Simulation summary

r2SCAN+rVV10 predicts that CsTi9Sn3Bi4 (P-6m2) has a bulk modulus of 40 GPa.
r2SCAN gives LiReO$_{4}$ (#12) a mean surface energy of the equilibrium shape of 0.12 J/m², a share of the equilibrium shape on its main form of face of 67 %, a flatness of the equilibrium shape of 1.07, an elongation of the equilibrium shape of 1.69, a sphericity of the equilibrium shape of 0.84 and a formation energy of a 5 nm particle of -1.971 eV per atom.
r2SCAN predicts that Mn$_{2}$Fe$_{2}$BAs$_{2}$ (#87) has a lead of parallel spins over the best other order of 86 meV per magnetic atom.
r2SCAN, for its lowest face predicts that Cs2Ba2TiNb2O10 (Cmcm) has a surface energy of 0.08 J/m² and an ionisation energy of the face of 3.10 eV.
r2SCAN+rVV10 predicts that Sc$_{2}$HfGe$_{4}$Se$_{9}$ (#2) has a density of 5.49 g/cm³, an energy above competing phases of 69 meV/atom and a cohesive energy of 4.44 eV/atom.
r2SCAN+U predicts that HgCrO4 (C2/c) has a shear modulus of 14 GPa and a Young's modulus of 36 GPa.
a search for hops corrected in HSE06 (with a learned potential, which alone relaxed some or all structures) gives CaLaYO$_{4}$ (#62) (ion: Cu, by: interstitial, directions: 1) a migration barrier for interstitial Cu along the easiest path, by HSE06 of 0.95 eV.
r2SCAN predicts that LaW$_{2}$O$_{7}$ (#139) has a net magnetic moment of 0.0 μB per atom.
r2SCAN gives GdSiO$_{3}$ (#14) a volume of 16 Å³ per atom.
PBE0 gives WO$_{3}$ (#185) a theoretical least direct gap of 4.23 eV, a density of 6.41 g/cm³ and an energy above competing phases of 9 meV/atom. As measured, WO3 (P21/c) has a smallest direct gap of 3.5 eV (direct optical gap, photoelectrochemical) and a density of 7.16 g/cm³ (specific gravity).
r2SCAN gives Hf$_{4}$TaIr$_{2}$Cu$_{3}$Al$_{2}$Sn$_{3}$ (#5) a shear modulus of 75 GPa and a Young's modulus of 190 GPa.
r2SCAN predicts that TaNb$_{2}$O$_{7}$F (#59) has a net magnetic moment of 0.0 μB per atom.